- ordered Hf$_{0.5}$Ti$_{0.5}$Sb$_{0.5}$P$_{0.5}$ in P6$_3$mc, no. 186, 121Sb Mössbauer spectrum: r2SCAN Sb isomer shift relative to InSb 1.22 mm/s, electric quadrupole interaction parameter eQV_zz for antimony 2.56 mm/s, antimony electric field gradient (V$_{zz}$) -5.84 ×10²¹ V/m², EFG asymmetry parameter η at the Sb site 0.00
- TiGaSb in P4/nmm, 121Sb Mössbauer spectrum: r2SCAN Sb isomer shift relative to InSb 0.03 mm/s, electric quadrupole interaction parameter eQV_zz for antimony -7.36 mm/s, antimony electric field gradient (V$_{zz}$) 16.8 ×10²¹ V/m², EFG asymmetry parameter η at the Sb site 0.00
- Gd4GaSbS9 in Aea2, 121Sb Mössbauer spectrum: r2SCAN Sb isomer shift relative to InSb -4.54 mm/s, electric quadrupole interaction parameter eQV_zz for antimony 11.22 mm/s, antimony electric field gradient (V$_{zz}$) -25.6 ×10²¹ V/m², EFG asymmetry parameter η at the Sb site 0.67
- Tl7SbH12 in Pm, 121Sb Mössbauer spectrum: r2SCAN Sb isomer shift relative to InSb -1.24 mm/s, electric quadrupole interaction parameter eQV_zz for antimony -2.04 mm/s, antimony electric field gradient (V$_{zz}$) 4.65 ×10²¹ V/m², EFG asymmetry parameter η at the Sb site 0.44
- GaSbO$_3$ in Pcca, no. 54, 121Sb Mössbauer spectrum: r2SCAN Sb isomer shift relative to InSb -6.08 mm/s, electric quadrupole interaction parameter eQV_zz for antimony 15.32 mm/s, antimony electric field gradient (V$_{zz}$) -34.9 ×10²¹ V/m², EFG asymmetry parameter η at the Sb site 0.31
- CaNbSbO$_6$ in P$\bar{3}$1c, no. 163, 121Sb Mössbauer spectrum: r2SCAN Sb isomer shift relative to InSb 8.16 mm/s, electric quadrupole interaction parameter eQV_zz for antimony -0.88 mm/s, antimony electric field gradient (V$_{zz}$) 2.00 ×10²¹ V/m², EFG asymmetry parameter η at the Sb site 0.00
- MgRh$_2$Sb in P4/mmm, no. 123, 121Sb Mössbauer spectrum: r2SCAN Sb isomer shift relative to InSb 2.46 mm/s, electric quadrupole interaction parameter eQV_zz for antimony 0.43 mm/s, antimony electric field gradient (V$_{zz}$) -0.98 ×10²¹ V/m², EFG asymmetry parameter η at the Sb site 0.00
- ordered Cs$_2$KSb$_{0.5}$As$_{0.5}$ in P$\bar{6}$m2, no. 187, 121Sb Mössbauer spectrum: r²SCAN+rVV10 Sb isomer shift relative to InSb 0.94 mm/s, electric quadrupole interaction parameter eQV_zz for antimony -1.14 mm/s, antimony electric field gradient (V$_{zz}$) 2.59 ×10²¹ V/m², EFG asymmetry parameter η at the Sb site 0.00
- Mn$_{13}$Al$_4$Sb$_2$Si$_2$O$_{28}$ in C2/m, no. 12, 121Sb Mössbauer spectrum: r2SCAN Sb isomer shift relative to InSb 7.50 mm/s, electric quadrupole interaction parameter eQV_zz for antimony 2.55 mm/s, antimony electric field gradient (V$_{zz}$) -5.81 ×10²¹ V/m²
- CsNaPdSb$_2$ in Cmcm, no. 63, 121Sb Mössbauer spectrum: r²SCAN+rVV10 Sb isomer shift relative to InSb -0.01 mm/s, electric quadrupole interaction parameter eQV_zz for antimony -9.60 mm/s, antimony electric field gradient (V$_{zz}$) 21.9 ×10²¹ V/m², EFG asymmetry parameter η at the Sb site 0.23
- ordered BaPd$_2$Sb$_{0.5}$As$_{1.5}$ in P$\bar{4}$m2, no. 115, 121Sb Mössbauer spectrum: r2SCAN Sb isomer shift relative to InSb -0.57 mm/s, electric quadrupole interaction parameter eQV_zz for antimony 10.65 mm/s, antimony electric field gradient (V$_{zz}$) -24.3 ×10²¹ V/m², EFG asymmetry parameter η at the Sb site 0.00
- CoCuSb in P4/nmm, no. 129, 121Sb Mössbauer spectrum: r2SCAN Sb isomer shift relative to InSb 0.65 mm/s, electric quadrupole interaction parameter eQV_zz for antimony 5.34 mm/s, antimony electric field gradient (V$_{zz}$) -12.2 ×10²¹ V/m², EFG asymmetry parameter η at the Sb site 0.00